r2SCAN+rVV10 gives vacancy-compensated C-doped tetragonal ZrO₂ (P42/nmc), with C on 1.56% of anion sites and vacancies on 1.56% of O sites (no external stress, supercell composition Zr₃₂CO₆₂) a Born effective charge Z* of Zr (average) of 5.42 e, a Born effective charge Z* of O (average) of -2.74 e and a Born effective charge Z* of C (average) of -3.54 e.
r2SCAN+rVV10 predicts that monoclinic (P21/c) ZrO2 with N on 3.12% of the anion sites and Cl on 3.12% of the anion sites (stress-free, Zr32O60N2Cl2 cell) has a Born effective charge Z* of Zr (average) of 5.28 e, a Born effective charge Z* of O (average) of -2.66 e, a Born effective charge Z* of N (average) of -3.33 e and a Born effective charge Z* of Cl (average) of -1.27 e.